DFT results

formula	space group	functional	result
Sc4InAlN6	C2/m	PET-OMat-S (machine-learned potential)	E_f -1.41 eV/atom
Al1 Au3 Ga2 O6	C2/m	GGA-PBEsol	Debye temperature (elastic) 371.0 K
Al3 As2 Bi1	Imm2	GGA-PBEsol	B0 61 GPa
V3 Zn4	P6/mmm	GGA-PBEsol	D(E) averaged from about 0.2 eV below to about 0.2 eV above EF 0.630 states/eV per atom
Cr1 Mo1 Ni8	P4/m	HSE	softest optical mode frequency at q = 0 (negative if unstable) 145.2 1/cm
In2 N5 Sc2 Y1	C2/m	r²SCAN	E_f -1.24 eV/atom
Cd4 Cu1	I4/mmm	PET-OMat-S (machine-learned potential)	softest optical mode frequency at q = 0 (negative if unstable) 34.79 1/cm
Ac1 Al1 Li2 S1 Se3	Cm	mBJ	computed band gap 3.14 eV